Crystal  Case  Method  Remark  Result
nickel deposition via Ni(CO)4(g) + 2 O2(g) → Ni(s) + 4 CO2(g)  -  optB88-vdW//rev-vdW-DF2  this method missed its lab check, putting depositions too far uphill  electronic energy change of the reaction, ΔE -9.82 eV; free energy of reaction, ΔG_r, at 200 °C and a partial pressure of 1 bar for each gas -9.92 eV; free energy of reaction, ΔG_r, at 300 °C and a partial pressure of 1 bar for each gas -9.96 eV; free energy of reaction, ΔG_r, at 400 °C and a partial pressure of 1 bar for each gas -10.01 eV
gaseous W(CO)4  name: tetracarbonyltungsten  binary-encounter-Bethe (BEB) theory on G0W0 levels//ωB97X-D3(BJ)  not checked against measurements  10 eV total electron ionisation (EI) cross-section 0.992 Å²; 12 eV total electron ionisation (EI) cross-section 2.02 Å²; 15 eV total electron ionisation (EI) cross-section 3.37 Å²; 20 eV total electron ionisation (EI) cross-section 6.98 Å²; 30 eV total electron ionisation (EI) cross-section 12.5 Å²; 50 eV total electron ionisation (EI) cross-section 17.2 Å²
reaction Rh(EtCp)(chd)(g) + 14 H2O(g) → Rh(s) + C6H6(g) + 7 CO2(g) + 39/2 H2(g)  chd: 1,3-cyclohexadiene  rev-vdW-DF2  this method missed its lab check, putting depositions too far uphill  electronic energy change of the reaction, ΔE 6.53 eV; free energy of reaction, ΔG_r, at 200 °C and a partial pressure of 1 bar for each gas -3.52 eV; free energy of reaction, ΔG_r, at 300 °C and a partial pressure of 1 bar for each gas -4.89 eV; free energy of reaction, ΔG_r, at 400 °C and a partial pressure of 1 bar for each gas -6.31 eV
surface step Al(C2H5)I2* → AlI2* + C2H5* on aluminum/copper-terminated θ-CuAl2(101)  -  RPBE//rev-vdW-DF2  this method puts whole depositions too far uphill  ΔE_rxn (species adsorbed separately) 0.20 eV